formula & case & method & remark & result \\
\hline
ZnCl(a) → Zn(a) + Cl(a) dissociation step on the Mo(110) facet & - & harmonic transition-state theory on r²SCAN+rVV10//rev-vdW-DF2 & the same calculation in rev-vdW-DF2 missed its lab check on barriers & log10 of the forward rate constant in s⁻¹ (200 °C) 11.3; log10 of the forward rate constant in s⁻¹ (300 °C) 11.5; log10 of the forward rate constant in s⁻¹ (400 °C) 11.7; log10 of the backward rate constant in s⁻¹ (300 °C, per site at unit coverages) 6.4 \\
Al(C$_{2}$H$_{5}$)$_{3}$Br(ads) → Al(C$_{2}$H$_{5}$)$_{3}$(ads) + Br(ads) on Al$_{3}$Sc(111) with mixed Al/Sc termination & - & harmonic transition-state theory on r²SCAN+rVV10//rev-vdW-DF2 & the same calculation in rev-vdW-DF2 missed its lab check on barriers; no saddle was found on the path & log10 of the forward rate constant in s⁻¹ (200 °C) 12.4; log10 of the forward rate constant in s⁻¹ (300 °C) 12.5; log10 of the forward rate constant in s⁻¹ (400 °C) 12.6; log10 of the backward rate constant in s⁻¹ (300 °C, per site at unit coverages) 8.9 \\
scission of a ring bond in cyclo[CCCH$_{2}$CHCHCHCHCH]*, yielding CH$_{2}$CHCHCHCHCHCC*, on Cu(111) & - & harmonic transition-state theory on rev-vdW-DF2 & this method missed its lab check on barriers & log10 of the forward rate constant in s⁻¹ (200 °C) 5.4; log10 of the forward rate constant in s⁻¹ (300 °C) 7.0; log10 of the forward rate constant in s⁻¹ (400 °C) 8.0; log10 of the backward rate constant in s⁻¹ (300 °C) 6.8 \\
H$_{2}$O* → OH* + H* on Ru(10$\bar{1}$5) already carrying 8.9 × 10¹⁴ O adatoms/cm² & simulation cell of 1.35 nm² in the surface plane & harmonic transition-state theory on RPBE//rev-vdW-DF2 & the layer rearranges into a higher form than its reference, and a lower one may exist; the search may have missed a lower arrangement of the layer & log10 of the forward rate constant in s⁻¹ (200 °C) -1.6; log10 of the forward rate constant in s⁻¹ (300 °C) 1.1; log10 of the forward rate constant in s⁻¹ (400 °C) 2.9; log10 of the backward rate constant in s⁻¹ (300 °C, per site at unit coverages) 5.3; log10 of the reaction probability per collision from the gas (300 °C, if the layer doesn't block it) -12.1 \\
the reaction CHOH* → COH* + H* on Si-terminated C49-TiSi2(021) (axes a < c < b) & - & harmonic transition-state theory on r²SCAN+rVV10//rev-vdW-DF2 & the same calculation in rev-vdW-DF2 missed its lab check on barriers & log10 of the forward rate constant in s⁻¹ (200 °C) 5.0; log10 of the forward rate constant in s⁻¹ (300 °C) 6.4; log10 of the forward rate constant in s⁻¹ (400 °C) 7.5; log10 of the backward rate constant in s⁻¹ (300 °C, per site at unit coverages) 3.5 \\
the reaction Ru(Me-amd)2(CO)* → Ru(Me-amd)2* + CO* on Al-terminated RuAl(100) & Me-amd: N,N'-dimethylacetamidinate & harmonic transition-state theory on r²SCAN+rVV10//rev-vdW-DF2 & the same calculation in rev-vdW-DF2 missed its lab check on barriers & log10 of the forward rate constant in s⁻¹ (200 °C) -7.9; log10 of the forward rate constant in s⁻¹ (300 °C) -4.1; log10 of the forward rate constant in s⁻¹ (400 °C) -1.5; log10 of the backward rate constant in s⁻¹ (300 °C, per site at unit coverages) 9.2 \\
the reaction AlHF* → AlF* + H* on W(110) & - & harmonic transition-state theory on RPBE//rev-vdW-DF2 & - & log10 of the forward rate constant in s⁻¹ (200 °C) 12.7; log10 of the forward rate constant in s⁻¹ (300 °C) 12.8; log10 of the forward rate constant in s⁻¹ (400 °C) 12.9; log10 of the backward rate constant in s⁻¹ (300 °C, per site at unit coverages) 11.4 \\
the reaction Rh(cod)* → Rh(cyclo[CCH2CH2CHCHCH2CH2CH])* + H* on Rh(211) & cod: 1,5-cyclooctadiene & harmonic transition-state theory on RPBE//rev-vdW-DF2 & - & log10 of the forward rate constant in s⁻¹ (200 °C) 10.8; log10 of the forward rate constant in s⁻¹ (300 °C) 11.1; log10 of the forward rate constant in s⁻¹ (400 °C) 11.4; log10 of the backward rate constant in s⁻¹ (300 °C, per site at unit coverages) 9.2 \\
reaction chain-C6* → 2 CCC* on Ni-terminated δ-Ni2Si(100) (axes b < a < c) & chain-C6: a chain of bare carbon atoms & harmonic transition-state theory on optB88-vdW//rev-vdW-DF2 & the same calculation in rev-vdW-DF2 missed its lab check on barriers; the surface itself rearranges; a much lower path may exist & log10 of the forward rate constant in s⁻¹ (200 °C) -9.8; log10 of the forward rate constant in s⁻¹ (300 °C) -6.0; log10 of the forward rate constant in s⁻¹ (400 °C) -3.3; log10 of the backward rate constant in s⁻¹ (300 °C, per site at unit coverages) 5.8 \\
bond cleavage in TaNI$_{4}$* yielding TaNI$_{3}$* + I* on ε-TaN(10$\bar{1}$1) terminated by N atoms & - & harmonic transition-state theory on r²SCAN+rVV10//rev-vdW-DF2 & the same calculation in rev-vdW-DF2 missed its lab check on barriers & log10 of the forward rate constant in s⁻¹ (200 °C) 12.2; log10 of the forward rate constant in s⁻¹ (300 °C) 12.2; log10 of the forward rate constant in s⁻¹ (400 °C) 12.2; log10 of the backward rate constant in s⁻¹ (300 °C, per site at unit coverages) 0.3 \\
surface reaction cyclo[C(CH$_{2}$CH$_{3}$)(SiI$_{2}$)CHCHCHCH]* → cyclo[C(CH$_{2}$CH$_{3}$)(SiI)CHCHCHCH]* + I* on a CsCl-type RuSi(110) surface terminated by both Ru and Si & - & harmonic transition-state theory on rev-vdW-DF2 & this method missed its lab check on barriers & log10 of the forward rate constant in s⁻¹ (200 °C) 9.2; log10 of the forward rate constant in s⁻¹ (300 °C) 9.5; log10 of the forward rate constant in s⁻¹ (400 °C) 9.7; log10 of the backward rate constant in s⁻¹ (300 °C, per site at unit coverages) 8.2 \\
TiSi(210) surface reaction CH$_{2}$NH* → CHNH* + H* (Si-terminated slab, cell edges b < c < a) & - & harmonic transition-state theory on rev-vdW-DF2 & this method missed its lab check on barriers & log10 of the forward rate constant in s⁻¹ (200 °C) 7.4; log10 of the forward rate constant in s⁻¹ (300 °C) 8.5; log10 of the forward rate constant in s⁻¹ (400 °C) 9.2; log10 of the backward rate constant in s⁻¹ (300 °C, per site at unit coverages) 8.7; log10 of the reaction probability per collision from the gas (300 °C) 0.0 \\
decomposition CO$_{2}$* → CO* + O* over Si-terminated IrSi(011), indexed with b < a < c & - & harmonic transition-state theory on optB88-vdW//rev-vdW-DF2 & the same calculation in rev-vdW-DF2 missed its lab check on barriers & log10 of the forward rate constant in s⁻¹ (200 °C) 7.8; log10 of the forward rate constant in s⁻¹ (300 °C) 8.8; log10 of the forward rate constant in s⁻¹ (400 °C) 9.5; log10 of the backward rate constant in s⁻¹ (300 °C, per site at unit coverages) 11.1; log10 of the reaction probability per collision from the gas (300 °C) -0.1 \\
hydrogen abstraction from CH$_{3}$CH$_{2}$OH* by hfac* yielding CH$_{3}$CH$_{2}$O* and Hhfac* on the (111) face of iridium & Hhfac: hexafluoroacetylacetone (enol), hfac: hexafluoroacetylacetonate & harmonic transition-state theory on optB88-vdW//rev-vdW-DF2 & the same calculation in rev-vdW-DF2 missed its lab check on barriers; a lower minimum lies just before the saddle & log10 of the forward rate constant in s⁻¹ (200 °C, per site at unit coverages) 11.2; log10 of the forward rate constant in s⁻¹ (300 °C, per site at unit coverages) 11.5; log10 of the forward rate constant in s⁻¹ (400 °C, per site at unit coverages) 11.7 \\
reaction Al(CH3CH(CH2)CH3)3F* → Al(CH3CH(CH2)CH3)2F* + CH3CH(CH2)CH3* on Al-terminated γ-TiAl(110) & - & harmonic transition-state theory on rev-vdW-DF2 & this method missed its lab check on barriers & log10 of the forward rate constant in s⁻¹ (200 °C) 5.5; log10 of the forward rate constant in s⁻¹ (300 °C) 6.9; log10 of the forward rate constant in s⁻¹ (400 °C) 7.9; log10 of the backward rate constant in s⁻¹ (300 °C, per site at unit coverages) 5.3 \\
fragmentation of Ni(111)-bound SiN(C(CH$_{3}$)(NCH$_{3}$))(CH$_{3}$) into adsorbed atomic silicon and adsorbed N,N'-dimethylacetamidinate (Me-amd) & Me-amd: N,N'-dimethylacetamidinate & harmonic transition-state theory on r²SCAN+rVV10//rev-vdW-DF2 & the same calculation in rev-vdW-DF2 missed its lab check on barriers & log10 of the forward rate constant in s⁻¹ (200 °C) 8.7; log10 of the forward rate constant in s⁻¹ (300 °C) 9.3; log10 of the forward rate constant in s⁻¹ (400 °C) 9.8; log10 of the backward rate constant in s⁻¹ (300 °C, per site at unit coverages) 9.0 \\
the reaction Ti(NH2)(HF)F3* → Ti(NH2)F3* + HF* on N/Ti-terminated TiN(100) & - & harmonic transition-state theory on RPBE//rev-vdW-DF2 & freeing the products takes more than this barrier; a reactant or product has no intact minimum & log10 of the forward rate constant in s⁻¹ (200 °C) 12.4; log10 of the forward rate constant in s⁻¹ (300 °C) 12.5; log10 of the forward rate constant in s⁻¹ (400 °C) 12.5 \\
bond scission in CH$_{3}$C(CH$_{2}$)N* yielding CH$_{3}$C(CH)N* + H* on hexagonal MoSi$_{2}$(10$\bar{1}$1) terminated by Si atoms & - & harmonic transition-state theory on rev-vdW-DF2 & this method missed its lab check on barriers & log10 of the forward rate constant in s⁻¹ (200 °C) 4.6; log10 of the forward rate constant in s⁻¹ (300 °C) 6.0; log10 of the forward rate constant in s⁻¹ (400 °C) 7.0; log10 of the backward rate constant in s⁻¹ (300 °C, per site at unit coverages) 3.1 \\
the reaction cyclo[CCCHCHCHCH]* → cyclo[CCCCHCHCH]* + H* on Si-terminated tetragonal WSi2(112) & - & harmonic transition-state theory on rev-vdW-DF2 & this method missed its lab check on barriers; a much lower path may exist & log10 of the forward rate constant in s⁻¹ (200 °C) -1.0; log10 of the forward rate constant in s⁻¹ (300 °C) 1.4; log10 of the forward rate constant in s⁻¹ (400 °C) 3.0; log10 of the backward rate constant in s⁻¹ (300 °C, per site at unit coverages) -1.7 \\
reaction cyclo[CCHCHCHCH]* → cyclo[CCCHCHCH]* + H* on Ni/Si-terminated NiSi(111) precovered with 13.0 Si per nm² & simulation cell of 1.16 nm² in the surface plane & harmonic transition-state theory on optB88-vdW//rev-vdW-DF2 & the same calculation in rev-vdW-DF2 missed its lab check on clean surfaces' barriers & log10 of the forward rate constant in s⁻¹ (200 °C) 2.2; log10 of the forward rate constant in s⁻¹ (300 °C) 4.1; log10 of the forward rate constant in s⁻¹ (400 °C) 5.5; log10 of the backward rate constant in s⁻¹ (300 °C, per site at unit coverages) -1.1 \\
reaction SiH2Cl2* → SiHCl2* + H* on Si-terminated CoSi2(111) precovered with 5.4 SiCl per nm² & simulation cell of 1.12 nm² in the surface plane & harmonic transition-state theory on rev-vdW-DF2 & this method missed its lab check on clean surfaces' barriers & log10 of the forward rate constant in s⁻¹ (200 °C) 4.7; log10 of the forward rate constant in s⁻¹ (300 °C) 5.9; log10 of the forward rate constant in s⁻¹ (400 °C) 6.8; log10 of the backward rate constant in s⁻¹ (300 °C, per site at unit coverages) 4.4; log10 of the reaction probability per collision from the gas (300 °C, if the layer doesn't block it) -5.5 \\
the reaction SiF2I2* → SiF2I* + I* on Si-terminated PtSi(011) (axes b < a < c) & - & harmonic transition-state theory on optB88-vdW//rev-vdW-DF2 & the same calculation in rev-vdW-DF2 missed its lab check on barriers; the barrier may be too low, as DFT didn't follow the whole path & log10 of the forward rate constant in s⁻¹ (200 °C) 10.6; log10 of the forward rate constant in s⁻¹ (300 °C) 11.0; log10 of the forward rate constant in s⁻¹ (400 °C) 11.4; log10 of the backward rate constant in s⁻¹ (300 °C, per site at unit coverages) -1.9; log10 of the reaction probability per collision from the gas (300 °C) -1.1 \\
Ta(CH$_{3}$CH(CH$_{2}$)CH$_{3}$)Br$_{4}$* → Ta(CH$_{3}$C(CH$_{2}$)CH$_{3}$)Br$_{4}$* + H* on the Al-terminated Al$_{3}$Ta(110) surface & - & harmonic transition-state theory on r²SCAN+rVV10//rev-vdW-DF2 & the same calculation in rev-vdW-DF2 missed its lab check on barriers; the barrier may be too low, as DFT didn't follow the whole path & log10 of the forward rate constant in s⁻¹ (200 °C) -2.9; log10 of the forward rate constant in s⁻¹ (300 °C) 0.1; log10 of the forward rate constant in s⁻¹ (400 °C) 2.2; log10 of the backward rate constant in s⁻¹ (300 °C, per site at unit coverages) 4.2 \\
MoO(NH$_{2}$)Cl* dissociation to MoOCl* + NH$_{2}$* on β-Mo$_{2}$N(001) (Mo/N termination) & - & harmonic transition-state theory on rev-vdW-DF2 & this method missed its lab check on barriers & log10 of the forward rate constant in s⁻¹ (200 °C) 6.4; log10 of the forward rate constant in s⁻¹ (300 °C) 7.5; log10 of the forward rate constant in s⁻¹ (400 °C) 8.4; log10 of the backward rate constant in s⁻¹ (300 °C, per site at unit coverages) 7.7 \\
the reaction Hf(N(CH3)2)2(NH)* → Hf(N(CH3)2)2N* + H* on Hf/N-terminated HfN(100) & - & harmonic transition-state theory on optB88-vdW//rev-vdW-DF2 & the same calculation in rev-vdW-DF2 missed its lab check on barriers; the program warned about an electronic state & log10 of the forward rate constant in s⁻¹ (200 °C) -0.2; log10 of the forward rate constant in s⁻¹ (300 °C) 2.0; log10 of the forward rate constant in s⁻¹ (400 °C) 3.6; log10 of the backward rate constant in s⁻¹ (300 °C, per site at unit coverages) -0.3 \\
reaction Al(C2H5)(Cp)* → Al(Cp)* + C2H5* on Al-terminated Al3Ti(110) & - & harmonic transition-state theory on r²SCAN+rVV10//rev-vdW-DF2 & the same calculation in rev-vdW-DF2 missed its lab check on barriers; the saddle has no imaginary mode on a rigid slab & log10 of the forward rate constant in s⁻¹ (200 °C) 12.0; log10 of the forward rate constant in s⁻¹ (300 °C) 12.0; log10 of the forward rate constant in s⁻¹ (400 °C) 12.1; log10 of the backward rate constant in s⁻¹ (300 °C, per site at unit coverages) 10.9 \\
adsorbed NH$_{2}$ + adsorbed O → adsorbed NH + adsorbed OH on Si-terminated NbSi$_{2}$(10$\bar{1}$2) & - & harmonic transition-state theory on rev-vdW-DF2 & this method missed its lab check on barriers; the surface itself rearranges; the barrier may be too low, as DFT didn't follow the whole path & log10 of the forward rate constant in s⁻¹ (200 °C, per site at unit coverages) 1.1; log10 of the forward rate constant in s⁻¹ (300 °C, per site at unit coverages) 3.1; log10 of the forward rate constant in s⁻¹ (400 °C, per site at unit coverages) 4.6; log10 of the backward rate constant in s⁻¹ (300 °C, per site at unit coverages) 6.7 \\
the reaction SiF2I* → SiFI* + F* on Si-terminated MnP-type RhSi(011) (axes b < a < c) & - & harmonic transition-state theory on r²SCAN+rVV10//rev-vdW-DF2 & the same calculation in rev-vdW-DF2 missed its lab check on barriers & log10 of the forward rate constant in s⁻¹ (200 °C) 9.0; log10 of the forward rate constant in s⁻¹ (300 °C) 9.6; log10 of the forward rate constant in s⁻¹ (400 °C) 10.0; log10 of the backward rate constant in s⁻¹ (300 °C, per site at unit coverages) 6.3 \\
the reaction AlClF* → AlF* + Cl* on Al/Ni-terminated NiAl(110) & - & harmonic transition-state theory on r²SCAN+rVV10//rev-vdW-DF2 & the same calculation in rev-vdW-DF2 missed its lab check on barriers; the saddle has no imaginary mode on a rigid slab & log10 of the forward rate constant in s⁻¹ (200 °C) 6.3; log10 of the forward rate constant in s⁻¹ (300 °C) 7.4; log10 of the forward rate constant in s⁻¹ (400 °C) 8.2; log10 of the backward rate constant in s⁻¹ (300 °C, per site at unit coverages) 11.8 \\